Calculated properties

With r2SCAN+rVV10, we obtain for the reaction SnH2* → SnH* + H* (decomposition of an adsorbed fragment; the group's H moves to a surface Ge atom that is bonded to its site) bridging neighbouring atoms of two dimers in one row (Si and Si) on otherwise clean 2×1 surface of fully strained Si0.5Ge0.5(001) on Si, in-plane strain −2.0% (2.36 nm² supercell) (remark: one random arrangement of the alloy) a transition-state interatomic distance of the H–Ge bond made in the reaction of 2.13 Å, a TS bond length of the Sn–H bond that is cleaved of 1.88 Å and a lower-bound estimate of the transition structure's imaginary frequency of 253 cm^-1.

With r2SCAN+rVV10, we obtain for the reaction SiH2CH3* → SiH(CH3)* + H* (decomposition of an adsorbed fragment; the group's H moves to a surface Ge atom that is bonded to its site, and its Si atom bonds to a surface Ge atom that is bonded to its site) at neighbouring atoms of two dimers in one row (Ge-SiH2CH3 and Ge-H) on otherwise clean Ge(001)-2×1 (2.56 nm² cell) (remark: the reference surface relaxed to a lower form) a transition-state interatomic distance of the H–Ge bond made in the reaction of 1.60 Å, a transition-state interatomic distance of the Si–Ge bond made in the reaction of 2.56 Å, a TS bond length of the Si–H bond that is cleaved of 2.21 Å and a lower-bound estimate of the transition structure's imaginary frequency of 201 cm^-1.